DFT results

With r2SCAN+rVV10, we obtain for C$_{10}$H$_{12}$N$_8$S$_2$Zn (space group #15) a H 1s PDOS per atom integrated over occupied states of 0.7, a centre of gravity of the occupied H 1s states with respect to the top of the valence band of -5.74 eV, a S 3p PDOS per atom integrated over occupied states of 4.3 and a centre of gravity of the occupied S 3p states with respect to the top of the valence band of -1.41 eV.
With hybrid DFT (HSE06), we obtain for Y7AlS5 (space group Cmcm) a calculated energy band gap of 0.0 eV.